Crystal	Space group	Case	Functional	Remark	Result
Cu2InAlSe4	I-42m	(100) surface, 5.7 Å film	DFT-PBEsol	-	surface formation energy 0.66 J m-2
double perovskite Ca2MnWO6	-	-	DFT-PBEsol	not the ground state; doubtful	computed widest gap in the density of states around E_F 0.493 eV
Co2AlSi	P21	-	DFT-HSE06	-	computed band gap E_g 0.00 eV
Ba5Pd2Sn	Fmmm	-	HISS	-	computed E_LUMO − E_HOMO 0.000 eV
L12 Ni3Ge	Pm-3m	Sb substituting for Ni, 8.33% Sb	DFT (LDA)	-	DOS within ~0.4 eV of E_F 0.723 states/eV per atom
V3Mo5N8	P2/m	neutral N vacancy (site 3 of 4), 32-atom cell	HSE03	-	DOS within ~0.4 eV of E_F 0.323 states/eV per atom
La3In2Ga2 (010) surface	C2/m	thickness t = 4.1 Å	DFT-HSE06	-	workfunction 2.48 eV
Ni4AuAgIn6	P2/m	neutral vacant Ni site (site 2 of 4), 36-site supercell, all Δμ = 0 relative to the elemental phases	BEEF-vdW	doubtful: it includes the strain energy of another functional's geometry	energy of formation 0.72 eV
Al3PAs2	Pm	C dopant on a P site (site 1 of 2), sublattice concentration 1/8	DFT-r2SCAN	-	energy of substitution 2.63 eV
W2B3	Imm2	neutral W vacancy (10-fold site), 25-atom cell	DFT-r2SCAN	-	DOS within ~0.4 eV of E_F 0.225 states/eV per atom
YSc2Hf3N6	C2/m	(010) surface, 4.8 Å film	r2SCAN+D3(BJ)+SOC	-	DOS within ~0.2 eV of E_F 0.501 states/eV per atom
BeGaSiN3	Cc	-	DFT-r2SCAN	-	hole eff. mass (directional harmonic avg.) 0.810 mₑ; VRH shear modulus G 153.4 GPa; Hill-averaged Young's modulus 373.1 GPa; ν_H 0.216; polycrystalline longitudinal sound velocity 9.783 km s⁻¹; polycrystalline shear wave velocity 5.888 km s⁻¹
MoReS3Se	P2/m	sheet, 4 layers thick	rVV10	-	DOS within ~0.2 eV of E_F 0.519 states/eV per atom
beta-Sr2SiO4	P21/c	Rb substituting for Sr (8-fold site), 1 in 8	r2SCAN+D3(BJ)	-	energy of substitution 5.66 eV
MgV5Ru6	-	(001) film, roughly 13 Å in thickness, corresponding to a {110} face of the cubic parent	vdW-DF3-opt1	-	DOS within ~0.2 eV of E_F 0.922 states/eV per atom
TaNbC2	R3m	S dopant on a C site (site 5 of 8), with 12.5% sulfur	DFT-r2SCAN	-	DOS within ~0.4 eV of E_F 0.335 states/eV per atom
PtAuGa2	P-3m1	neutral vacant Pt site, simulation box of 36 atoms	DFT-PBEsol	-	DOS within ~0.4 eV of E_F 0.370 states/eV per atom
PdPt2Sb2	R-3m	-	MS1	-	DOS within ~0.4 eV of E_F 0.372 states/eV per atom
NdRhSi3	I4mm	-	DFT-PBEsol	-	lattice constant a 4.162 Å; lattice constant c 9.796 Å; crystallographic density D_x 6.485 g/cc; average nearest-neighbor distance 2.484 Å; shortest interatomic distance d_min 2.338 Å
Sr4Cu4SOSe2F4	I4mm	-	DFT-PBEsol	-	E_form -2.04 eV per atom
Hf2Zr2WC5	R3m	Nb dopant on a Hf site (site 2 of 2), sublattice concentration 1/6	DFT-HSE06	doubtful: the cells may differ in a second way, such as a distortion that only some of them made, so their differences needn't come from the stated change	DOS within ~0.4 eV of E_F 0.118 states/eV per atom
Ge7S2Se2Te3	Cm	Sn dopant on a Ge site (site 6 of 7), sublattice concentration 1/28	DFT (LDA)	-	computed widest gap in the density of states around E_F 0.334 eV; computed E_LUMO − E_HOMO 0.334 eV
MoMnGaC (11-20) surface	P-3m1	thickness t = 5.9 Å	DFT-HSE06	-	net magnetization 0.86 Bohr magnetons per atom
Ba2CdSb2 (100) surface	Cmc21	thickness t = 7.3 Å	DFT-HSE06	-	ionization energy 3.84 eV